Simulation summary

| crystal | case | functional | remark | result |
|---|---|---|---|---|
| non-crystalline SiCN hydrogenated to 21 at.% H (cell formula Si46N32C26H28) | reaction Si-H + NH3 → Si-NH2 + H2 of one molecule with one Si-H bond, for a representative 1.48 Å bond between the Si under attack (bound to 1 H, 1 N, 2 C) and the leaving-group H (bound to 1 Si) | PBE0-D3(BJ) on r²SCAN+rVV10 geometries | the same calculation in r2SCAN+rVV10 missed its lab check on reaction energies; the glass is a bond-switching model; this glass's gap and easiest reactions may be those of defects | reaction energy (relative to the gas-phase molecule and pristine glass, by-product in the gas phase, negative if exothermic) 0.02 eV |
| La-substituted wurtzite AlN (25% of all cation sites) with substitution limited to every second c-plane cation layer | relaxed lattice, Al36La12N48 simulation cell | HSE | not checked against measurements | unit-cell edge length a 3.313 angstrom; cell parameter c 5.372 angstrom |